Calculated properties

With vdW-DF-C09, we obtain for SrCd3O4 (Pm-3m) a density of states within about 0.2 eV of the Fermi level of 0.172 states/eV per atom.
With r2SCAN, we obtain for Ta2TiWC3 (R3m) a density of states within about 0.2 eV of the Fermi level of 0.449 states/eV per atom.